| Compound | System | Method | Remark | log10 of the uptake rate ratio of Ru(0001) to SiO2 at 150 °C | log10 of the uptake rate ratio of Ru(0001) to SiO2 at 250 °C |
|---|---|---|---|---|---|
| clean Ru(0001) compared with amorphous SiO2 with an OH density of 4.1 nm⁻² | initial uptake of (2,4-dimethylpentadienyl)(ethylcyclopentadienyl)ruthenium after the inhibitor (dimethylamino)trimethylsilane (100 Pa; a layer with a one-molecule gap in each cell wherever it stays), precursor pressure at the surface 10 Pa | transition-state theory on rev-vdW-DF2//r2SCAN+rVV10 (no better than guessing on published processes) | this method missed its lab check on sticking probabilities; first steps on ideal surfaces, not a film's selectivity; one patch of a glass that a learned potential made; the slab has a lower form; this approach missed its lab check on selectivity; uptake on Ru(0001) may be too high; uptake on SiO2 is rough | 20.7 | 17.8 |